Bi5As4Te (Immm, #71) (at 3 GPa) was studied in LAK, where its density of states within about 0.2 eV of the Fermi level equals 0.333 states/eV per atom.
Within r²SCAN0, CsRbPtH4 (I-4m2, #119) (+2% [100] uniaxial strain) is found to have a calculated band gap of 4.4 eV.
Within r²SCAN, ScRhPb (Pnma, #62) is found to have a volume of 20 Å³/atom.
BeCdHg4Zn2Te8 (Cm, #8) was studied in HSE, where its calculated band gap equals 0.8 eV.
Within r²SCAN+D3(BJ), AsS2 (C2/m) is found to have a hole mass (harmonic mean over directions) of 0.312 m_e.
ZrTi5AlP2 (Amm2, #38) (lattice parameters set to ZrTi5AlAs2 values) was studied in r²SCAN+SOC, where its density of states within about 0.2 eV of the Fermi level equals 0.452 states/eV per atom.
In3Al2Sb2As3 (Imm2, #44) ((010) biaxial strain, ε∥ = +3%, ε⊥ = 0) was studied in GGA-PBEsol, where its calculated band gap equals 0.0 eV.
NbPt3 (I4/mmm, #139) was studied in HSE, where its calculated band gap equals 0.0 eV.
PbCa2CuSi2O8 (P-3m1) (on the lattice of BaCa2CuSi2O8) was studied in r²SCAN, where its mean distance to the nearest neighbour equals 1.817 Å and its mean distance from the Pb site to its 6 nearest neighbours equals 2.698 Å.
GaAlSe3 (Cmc21) (-1% uniaxial strain along [001]) was studied in r²SCAN+D3(BJ), where its calculated band gap equals 1.3 eV.
Within HSE, La2Sc2HfZrPt4 (C222) is found to have a density of states within about 0.2 eV of the Fermi level of 0.634 states/eV per atom.
Within r²SCAN-L, ScPt2Ag (P4/mmm, #123) is found to have a density of states within about 0.2 eV of the Fermi level of 0.179 states/eV per atom and a mean Fermi velocity of 5.266 10⁵ m/s.